Simulation summary

## cubic FeCoAgPb [F-43m], at the lattice parameters of FeCoCuPb
PBE results
mean carrier speed at the Fermi energy: 3.937 10⁵ m/s
highest spin moment of any atom: 2.815 Bohr magnetons

## orthorhombic ThAu [Cmcm], (001) biaxial strain, ε = +3%
PBEsol results
remark: doubtful
mean carrier speed at the Fermi energy: 3.472 10⁵ m/s

## InAlNSb [R3m], +4.5% shear strain between [0001] and [1-100]
WC results
remark: doubtful
mean carrier speed at the Fermi energy: 3.940 10⁵ m/s

## cubic CaHoPd2 [Fm-3m], (001) in-plane biaxial strain of +3%, no out-of-plane cell relaxation
PBEsol results
remark: not the ground state
mean carrier speed at the Fermi energy: 0.976 10⁵ m/s
spin polarisation near the Fermi level: -85.16 %
highest spin moment of any atom: 3.521 Bohr magnetons
elastic strain energy: 16.89 meV per atom
avg. in-plane stress (+ = tension): 4.283 GPa

## cubic LaGe3 [Pm-3m]
LDA results
remark: doubtful
mean carrier speed at the Fermi energy: 6.035 10⁵ m/s

## Ga-I, (100) biaxial strain, ε = +1%
PBE results
mean carrier speed at the Fermi energy: 7.547 10⁵ m/s

## L12 PtCu3, at the lattice parameters of PtNi3
LDA results
remark: doubtful
mean carrier speed at the Fermi energy: 5.107 10⁵ m/s

## hexagonal MnTe [P6_3/mmc], under 1 GPa
LDA results
mean carrier speed at the Fermi energy: 3.432 10⁵ m/s
highest spin moment of any atom: 4.096 Bohr magnetons
experiment: MnTe (NiAs type, P63/mmc) at ambient pressure: ordered moment 5 μB (for Mn)